Computed values

Q: What does PBEsol give for a CuInP2S6-type monolayer of AgBiP2Se6 in its polar form (the polar form is taken with its dipole pointing up, in an applied vertical field D/ε0, positive upward, atoms held fixed, steps are vacuum above minus below, without the applied field's own drop) (remark: not checked against measurements)?
A: The potential jump in a 2 V/nm applied perpendicular field is 1312.7 mV.

Q: What does PBEsol give for an α-In2Se3-type monolayer of Al2Se3 in its polar form (the polar form is taken with its fourfold metal below and sixfold above, in an applied vertical field D/ε0, positive upward, atoms held fixed, steps are vacuum above minus below, without the applied field's own drop) (remark: not checked against measurements)?
A: The potential jump in a 2 V/nm applied perpendicular field is -186.5 mV.